Q³ α-cristobalite SiO$_2$(101) surface (4.9 SiOH nm⁻²), band of the Si-O stretch of OH bonded to Si (mixed with the motion of the slab's own bonds; bend of OH bonded to Si; the higher in wavenumber of 2 such; 6 modes per cell) at the reacting site after the step Hf-O-H* + ZrCl4 → Hf-O-ZrCl3* + HCl (earlier: HfCl4 binds at O-H and loses Cl as HCl, then H2O replaces the grafted group's Cl with OH, releasing HCl (three times)), computational cell 1.6 nm² in area by r2SCAN+rVV10 (remark: the product may have lower forms) → mean bond distance of the stretching bonds 1.619 Å, bond-projected interatomic force constant in Cartesian coordinates 28.2 eV/Å², relative contribution of the named vibration to the band 58 %